rhombohedral NaLa2BiSeS (0001) surface (R3m) by r²SCAN+rVV10 -> surface energy 0.4 J/m²
tetragonal Pb4MnTi3O12 (I4mm) by hybrid DFT (HSE06) -> computed band gap 2.2 eV